Calculated properties

crystal & symmetry & case & method & result \\
\hline
hexagonal AgCoO2 & P63/mmc, #194 & evaluated at temperature T = 300 K & r²SCAN+U & median speed (heat carriers along the worst direction) 4.4 km/s; median lifetime (heat carriers along the worst direction) 53 ps \\
PbFCl-type TbOCl & - & evaluated at temperature T = 300 K & r2SCAN meta-GGA & median speed (heat carriers along the worst direction) 1.2 km/s; median lifetime (heat carriers along the worst direction) 6.5 ps \\
monoclinic SrB2S4 & P21/c, #14 & evaluated at temperature T = 600 K & r2SCAN meta-GGA & median speed (heat carriers along the worst direction) 1.9 km/s; median lifetime (heat carriers along the worst direction) 7.1 ps \\
I-phase Cu2MoS4 & - & evaluated at temperature T = 300 K & r²SCAN+rVV10 & median speed (heat carriers along the best direction) 2.1 km/s; median lifetime (heat carriers along the best direction) 14 ps \\
SnTeSe4 & C2/m & at 300 K & r²SCAN+rVV10 & median speed (heat carriers along the worst direction) 1.1 km/s; median lifetime (heat carriers along the worst direction) 52 ps \\
orthorhombic SiAs2 & Pbam & at 600 K & r²SCAN+rVV10 & median speed (heat carriers along the worst direction) 0.88 km/s; median lifetime (heat carriers along the worst direction) 26 ps \\
beta-TeO2 & - & evaluated at temperature T = 300 K & r²SCAN+rVV10 & median speed (heat carriers along the worst direction) 1.2 km/s; median lifetime (heat carriers along the worst direction) 19 ps \\
tetragonal BaAl2S4 & I422, #97 & evaluated at temperature T = 300 K & r²SCAN+rVV10 & median speed (heat carriers along the worst direction) 1.7 km/s; median lifetime (heat carriers along the worst direction) 9.0 ps \\